When gaseous VS2⁻ (triplet, anion of: vanadium disulfide) is calculated with ωB97X-D3(BJ), the Hirshfeld charge on the V atom is 0.14 e, the Hirshfeld charge on each S atom is -0.57 e, the Hirshfeld spin population on the V atom is 2.23 and the Hirshfeld spin population on each S atom is -0.11.
We ran ωB97X-D3(BJ) on gaseous VOF3⁻ (doublet, anion of: trifluorooxovanadium) and found that its Hirshfeld charge on the V atom is 0.46 e, its Hirshfeld charge on the O atom is -0.43 e, its Hirshfeld charge on each F atom is -0.34 e, its Hirshfeld spin population on the V atom is 0.95, its Hirshfeld spin population on the O atom is -0.06 and its Hirshfeld spin population on each F atom is 0.03.